Zr–O bond cleavage in Zr(OH)2F-OZr(OH)3 (a cluster model of ZrO2) by H2O2 in aqueous solution with the reagent's O–O bond left intact, 3 further explicit waters, etchant at 1 mol/L, an alternative to the lowest path found, a path on which the metal first binds the new group
functional: ωB97M-V/C-PCM//B3LYP-D4
remark: this method missed its lab check; rough, as a constrained structure stands in for a saddle; the metal has fewer neighbors than in many solids, so may react far more easily than its film; the metal may hold too few waters; ωB97M-V's barriers on metals are below measured ones; forms with a further bridge, which can be much lower, were left out
ΔG‡(25 °C, largest rise from reactants or any earlier minimum): 127.9 kJ mol⁻¹

calcium- and germanium-codoped wurtzite AlN, with 4.17% and 4.17% of cation sites occupied, respectively, stress-free, one quasi-random Al44Ca2Ge2N48 cell
functional: r2SCAN+rVV10
cell volume normalised by the number of cation sites: 21.27 Å3
unit-cell c/a ratio: 1.601
average internal structural parameter u: 0.3819

gas-phase ion-pair dissociation e⁻ + SO2Br2 → SO2Br⁺ (rearranged) + Br⁻ + e⁻
functional: ωB97M-V//ωB97X-D3(BJ)
remark: not checked against measurements
Eth (thermochemical, 0 K): 8.13 eV

CoAl (Pm-3m), chlorine interstitial (Cl_i), most stable site, Cl next to 4 Co and 2 Al, Cl taken from HCl with release of H2
functional: RPBE on rescaled r2SCAN geometries
remark: not checked against measurements; run without spin, though r2SCAN would give the crystal moments; the small cell strains the interstitial, raising its energy
dissolution energy neglecting zero-point vibrations: 7.94 eV
solution energy E_sol with r²SCAN ZPE: 7.97 eV

the gas-phase dissociative electron attachment e⁻ + Pd(hfac) → Pd + hfac⁻, hfac: hexafluoroacetylacetonato
functional: ωB97M-V//ωB97X-D3(BJ)
remark: not checked against measurements
Eth (thermochemical, 0 K): -1.22 eV

TaAl3 (I4/mmm), cleavage on the (001) plane, D022 structure, cut between atomic planes 2.12 Å apart, with Al outermost on one side and Ta and Al on the other
functional: DFT (r2SCAN)
traction at a rigid opening displacement of 0.15 Å: 14.7 GPa
traction at a rigid opening displacement of 0.3 Å: 24.0 GPa
traction at a rigid opening displacement of 0.45 Å: 29.0 GPa
traction at a rigid opening displacement of 0.6 Å: 30.8 GPa
traction at a rigid opening displacement of 0.65 Å: 31.0 GPa
traction at a rigid opening displacement of 0.8 Å: 30.1 GPa

three-Ga-backed N dangling-bond trap near SiO₂ on polar-face Al₀.₂₅Ga₀.₇₅N, 1.1 Å deep in Al₀.₂₅Ga₀.₇₅N, interface 2, N-face (0001̄) Al₀.₂₅Ga₀.₇₅N/SiO₂
functional: hybrid DFT (HSE06)
remark: one site in one model
total spin magnetic moment (q = -1): 0.00 μB
closest-neighbor bond length of the N atom, to Ga, charge state -1: 1.829 Å
q_IAO(N), charge state -1: -0.94 e

the reaction Zn(C2H5)2F* → Zn(C2H5)F* + C2H5* on W(110)
functional: harmonic transition-state theory on optB88-vdW//rev-vdW-DF2
remark: the same calculation in rev-vdW-DF2 missed its lab check on barriers; an adsorbate has partly split
log10(kf/s⁻¹) at 200 °C: 12.7
log10(kf/s⁻¹) at 300 °C: 12.8
log10(kf/s⁻¹) at 400 °C: 12.9
300 °C reverse rate constant per site at unit coverages, log10(k/s⁻¹): 6.3

aqueous process yielding P(O)(OH)2(OGa(OH)2(H2O)) + PH3 from H3PO4 + Ga(OH)2(PH2)(H2O), undissociated molecules at 1 mol/L in pure water, no explicit solvent
functional: ωB97M-V/SMD//B3LYP-D4
remark: checked against only a few measurements
reaction Gibbs energy ΔrG at 25 °C: -54.9 kJ mol⁻¹
reaction electronic energy: -61.0 kJ mol⁻¹

a single Ir adatom on Cu(100) under 1.5% of biaxial tension
functional: transition-state theory on PBEsol with r2SCAN+rVV10's prefactor
remark: not checked against measurements; the prefactor is assumed, and may be tenfold off
per-path rate constant for adatom exchange with a surface atom at 25 °C: 11000 s⁻¹
per-path rate constant for adatom exchange with a surface atom at 100 °C: 560000 s⁻¹
per-path rate constant for adatom exchange with a surface atom at 250 °C: 4.8e+07 s⁻¹
per-path rate constant for adatom exchange with a surface atom at 400 °C: 5.6e+08 s⁻¹

gas-phase dissociation (CH2SiCl2)2 → C2H4Cl3Si2 (SMILES Cl[Si]1C[Si](Cl)(Cl)C1) + Cl, parent molecule: 1,1,3,3-tetrachloro-1,3-disilacyclobutane
functional: r2SCAN-D4//ωB97X-D3(BJ)
remark: not checked against measurements
bond dissociation energy at 0 K: 4.63 eV

Al(CH3CH(CH2)CH3)(Me-amd)* → Al(CH3CH(CH2)CH3)* + Me-amd* on the Al/Sc-terminated Al3Sc(111) surface, Me-amd: N,N'-dimethylacetamidinate
functional: r2SCAN+rVV10//rev-vdW-DF2
remark: this method puts whole depositions too far uphill
reaction energy at infinite separation of the adsorbed species: -0.02 eV

Cu2O(100) with a bridging OH density of 5.6 nm⁻², as a model of the native oxide on Cu, reaction O-H* + Ru(PhEt)(Et-chd) → O-Ru(PhEt)(Et-chd·H)* (Ru(PhEt)(Et-chd) = (1-ethyl-1,4-cyclohexadiene)(ethylbenzene)ruthenium), 1.43 nm² cell
functional: r2SCAN+rVV10
Bader net atomic charge of the reacting O at the saddle point: -1.10 e
Bader net atomic charge of the reacting H at the saddle point: 0.14 e
Bader net atomic charge of the reacting Ru at the saddle point: 0.80 e
Bader net atomic charge of the reacting C at the saddle point: -0.09 e

isolated system of one neutral molybdenum atom and one neutral ruthenium atom, lowest electronic state found, head-on collision, by centre-of-mass energy
functional: scalar-relativistic CCSD(T)
remark: not checked against measurements
apsis of the collision at 300 eV: 0.904 Å
apsis of the collision at 1000 eV: 0.679 Å
apsis of the collision at 3000 eV: 0.4813 Å

amorphous phase of InGaZnO4 (270 K/ps quench), O atom (bonded to 3 In and 2 Zn; to 1 In and 2 Zn without the defect; 3.71 Å from the defect) at interstitial H (charge +1; as a hydroxyl; nearest metals Ga at 2.4 Å, Zn at 2.5 Å, Zn at 2.6 Å, In at 2.9 Å and Zn at 2.9 Å)
functional: HSE06 on r2SCAN geometries
remark: such values missed their lab check; a learned potential made the glass; includes a lasting rearrangement of the glass
nuclear quadrupole coupling constant C_Q of ¹⁷O: -2.17 MHz

4H-SiC, substitutional chlorine impurity at the carbon site (Cl_C), 4H polytype, charge 0, spin 1/2, on the hexagonal site of C, about Cs symmetry
functional: r2SCAN on HSE06 geometries
total spin-up minus spin-down population of the C atoms: 0.31 electrons
total spin-up minus spin-down population of the Cl atoms: 0.02 electrons
total spin-up minus spin-down population of the Si atoms: 0.67 electrons

bare Ru(0001) surface, HfCl4 adsorbed on a full inhibitor layer of butanoic acid (bound by nPrCOOH → C4H7O2* + ½ H2; 6.3 per nm²), 1.57 nm² cell
functional: r2SCAN+rVV10
minimum Hf(molecule)–C(inhibitor) distance: 3.88 Å
precursor Hf height relative to the top of the undisturbed layer (highest heavy atom): 3.5 Å
sum of the Bader net atomic charges over the adsorbed molecule: 0.01 e

hydroxylated m-HfO2(-111) with terminal and bridging OH coverages of 2.3 and 2.3 nm⁻², N atom (bonded to 2 N, and to Hf of the surface) of intact adsorbed benzotriazole, coverage 0.76 per nm²
functional: HSE06 ΔSCF on r2SCAN+rVV10 geometries
remark: its lab check passed, but had no case like this
EB(N 1s) (adsorbate-free surface E_vac = 0, calibrated to one experimental line): 406.19 eV

initially bare Pt(110), after adsorbing 9.2 Cl per nm², removal of one surface atom as PtCl2(g), 0.87 nm² cell
functional: r2SCAN+rVV10
remark: not checked against measurements; an upper bound; its electronic state is in doubt
ΔE_rem (minimum over sites found, any ligands supplied by the surface): 3.58 eV

SiO2(101) (α-cristobalite, single SiOH: 4.9 nm⁻²), O atom (in C9H17HfN2O3; bonded to 2 O) of the adsorbed product of the step O-Hf(C5H5)(NMe2)2* + O3 → O-Hf(NMe2)2(C5H5O3)* (earlier: HfCp(NMe2)3 binds at O-H and loses NMe2 as HNMe2), coverage 0.61 per nm²
functional: PBEsol ΔSCF on r2SCAN+rVV10 geometries
remark: its lab check passed, but had no case like this; the product may have lower forms; less sure, as electrons probably drifted into a level that the hole pulls down
EB(O 1s) (adsorbate-free surface E_vac = 0, calibrated to one experimental line): 539.96 eV
O 1s relative binding energy (substrate line set to zero): 2.02 eV

gas-phase reaction As(NMe2)3 → AsH(NMe2)2 + MeN=CH2
functional: CCSD(T)//PBE0-D3(BJ)
remark: not checked against measurements
reaction enthalpy ΔHr at T = 298 K: 98.4 kJ mol⁻¹

gas-phase reaction AlH2(N(CH3)2) → AlH3 + CH3NCH2
functional: RPBE//PBE0-D3(BJ)
remark: the same calculation in ωB97M-V missed its lab check on main-group barriers; the saddle lies below the separated products
activation enthalpy at 298 K (one step): 138.9 kJ mol⁻¹

F-terminated Si(100)-(2×1) (one F per dimer atom), etch step (*Si)2(*SiF)SiF + H2O(g) → (*Si)2(*SiF)Si(OH) + HF(g) (H2O replacing F), 1.18 nm² cell
functional: r2SCAN+rVV10
remark: not checked against measurements
ΔE_ads prior to reaction (< 0 when bound): -0.61 eV
reaction energy from separated reactants to separated products: 0.29 eV
reaction energy before product desorption (relative to isolated reactants): -0.28 eV
desorption energy E_des of the volatile product: 0.57 eV

amorphous In-Ga-O with In:Ga = 3:1, In atom (bonded to 6 O at 2.08 to 2.24 Å), defect-free, quenched sample 3
functional: LAK on r2SCAN geometries
remark: such values missed their lab check, which had only other elements; a learned potential made the glass
¹¹⁵In NQCC (C_Q): -184 MHz

chemically disordered fcc Cu0.917Mg0.083
functional: DFT (r2SCAN)
mean Bader partial charge of Cu: -0.14 e
mean Bader partial charge of Mg: 1.58 e

Ti2AlN (P63/mmc), substitutional copper impurity at the nitrogen site (Cu_N)
functional: RPBE on r2SCAN geometries
remark: not checked against measurements
dissolution energy of Cu with bulk Cu and N2 as reference states: 6.68 eV

dipolar dissociation (DD) channel e⁻ + BO2 → [BO]⁻ + O⁺ + e⁻ (gas phase)
functional: ωB97M-V//ωB97X-D3(BJ)
remark: not checked against measurements; unsure, as CCSD(T) disagrees
Eth (thermochemical, 0 K): 16.80 eV

a-GeO2, reaction Ge-O + H2 → Ge-H + H-O of one molecule with one Ge-O bond, at one 1.74 Å bond picked as typical, with the attacked Ge bonded to 4 O, and the leaving O to 2 Ge at an angle of 126° to the bond, at the transition state
functional: r2SCAN+rVV10
remark: a learned potential made the glass; reducing the cations instead may be far more favourable
Bader charge on Ge at the site of attack: 2.41 e
net Bader charge on the departing O: -1.22 e
net atomic charge of the molecule's attacking H from Bader analysis: -0.34 e
q_Bader(transferred H): 0.45 e

[W(OH)3(H2O)3]⁺(aq), distorted octahedral, triplet
functional: B3LYP-D4/C-PCM with no outer waters
O–H distance for the bond involving the most positive hydrogen atom: 0.974 Å
zero-point energy (ZPE): 299.5 kJ mol⁻¹
coordination number of W: 6

AlMe2Cl on clean Rh(111), coverage 1.01 per nm², reacted: split into AlCH3Cl (on Rh) and CH3 (on Rh), 1 Al-C bond opened
functional: rev-vdW-DF2
remark: the same calculation in r2SCAN+rVV10 missed its lab check; counts from the monomer, though the vapour can be largely dimers; other products may be lower
reactive adsorption energy from the gas (negative if exothermic): -2.17 eV

amorphous InGaZnO_x (In/Ga/Zn molar ratio 2/1/2), Ga atom (neighbours O at 1.84, 1.85, 1.88 and 1.90 Å; nearest metal Zn at 2.89 Å; 3.3 Å from the defect) at an O vacancy (charge +2; the missing O was bonded to 2 In, 1 Ga and 1 Zn; nearest metals Zn at 1.9 Å, Ga at 2.0 Å, In at 2.4 Å, In at 2.6 Å and Ga at 3.3 Å)
functional: DFT (r2SCAN)
remark: such values missed their lab check; a learned potential made the glass
NQCC C_Q for Ga-71: 18.2 MHz
ηQ: 0.55

amorphous InGaZnO_x (In/Ga/Zn molar ratio 5/1/3), O atom (bonded to 1 In, 1 Ga and 1 Zn at 1.86 to 2.13 Å), defect-free, quenched sample 4
functional: HSE06 on r2SCAN geometries
remark: such values missed their lab check; a learned potential made the glass
nuclear quadrupole coupling constant C_Q of ¹⁷O: 4.94 MHz